Computed values

r2SCAN gives Hf₃C₂P (P6₃/mmc, #194) an ε″ (interband, 0.5 eV) of 8.7, an ε″ (interband, 0.75 eV) of 6.2, an ε″ (interband, 1 eV) of 6.1, an ε″ (interband, 1.25 eV) of 8.0, an ε″ (interband, 1.5 eV) of 14 and an ε″ (interband, 2 eV) of 19. r2SCAN gives Zr₅AlSb₃ (zirconium aluminum antimonide) (P6₃/mcm, #193) a bulk elastic modulus of 118 GPa. r2SCAN gives Y₈CP₃S₃ (R3̄m, #166) an atomic volume of 22.8 Å^3/atom. r2SCAN predicts that BaAu₆Si₂ (barium gold silicide) (P4/mmm, #123) has a barium 5d density of states at the Fermi energy per eV per barium atom of 0.25, a gold 5d density of states at the Fermi energy per eV per gold atom of 0.071 and a silicon 3p density of states at the Fermi energy per eV per silicon atom of 0.29. r2SCAN predicts that W₂Co₃Si (tungsten cobalt silicide) (P6₃/mmc, #194) has a tungsten site moment of 0.06 μ_B and a cobalt site moment of 0.22 μ_B. HSE06 gives CrSr₂SbO₆ (P2₁/c, #14) a theoretical minimum direct band gap of 3.44 eV and a theoretical fundamental gap including spin–orbit effects of 3.42 eV. r2SCAN+rVV10 gives Nd₂B₆O₁₀(OH)₄·H₂O (C2/c, #15) an enthalpy of formation of -2.42 eV atom⁻¹. GW (G0W0@r2SCAN) predicts that AgBC₄N₄ (P4̄3m, #215) has a theoretical band gap of 7.46 eV. r2SCAN gives Sc₄BiAs₂ (scandium bismuth arsenide) (Cmcm, #63) a ρλ along the worst axis of 85.3 ×10⁻¹⁶ Ω m². r2SCAN predicts that AgZr₄S₈ (silver zirconium sulfide) (R3̄m, #166) has a Zr–S nearest-neighbor distance of 2.57 Å and an Ag–S nearest-neighbor distance of 2.76 Å. r2SCAN predicts that Zr₅Sb₃P (P6₃/mcm, #193) has a ⟨V_Bader⟩(Zr) of 16.0 Å3, a ⟨V_Bader⟩(Sb) of 29.6 Å3 and a ⟨V_Bader⟩(P) of 20.5 Å3. r2SCAN gives GdReB₄ (gadolinium rhenium boride) (Pbam, #55) a largest spin magnetic moment in an atom-centered sphere of 6.94 μ_B and an altermagnetic stabilisation energy, min E_other − min EAM of -2.5 meV per magnetic atom. r2SCAN gives ScZr₃Ru₄ intermetallic (R3̄m, #166) a ⟨q_Bader⟩(Sc) of 1.54 e, a ⟨q_Bader⟩(Zr) of 1.55 e and a ⟨q_Bader⟩(Ru) of -1.55 e. r2SCAN gives SrPt₃In₂ intermetallic (P6/mmm, #191) an atomic volume of 20.9 Å^3/atom. r2SCAN predicts that SrCuS₂O₈ (P1̄, #2) has a dE_g/dP of -49.6 meV/GPa, a theoretical volume deformation potential of the band gap aV of 2.74 eV, a theoretical direct band gap deformation potential ∂Eg,dir/∂ln V of 2.73 eV, a fractional change in magnetic moment per fractional change in volume of 0.05 and an incompressibility K of 55.3 GPa. r2SCAN+rVV10 predicts that Tl5Cd2Cl12 (C2/m) has a plasma energy ħω_p of 0.67 eV, a root-mean-square Fermi velocity of 1.13 ×10⁵ m/s, a resistivity–mean free path product (ρλ) of 135 ×10⁻¹⁶ Ω m², a ħω_p,min of 0.29 eV, a maximum plasma frequency of 1.04 eV and a ρ0λ along the best axis of 60.2 ×10⁻¹⁶ Ω m².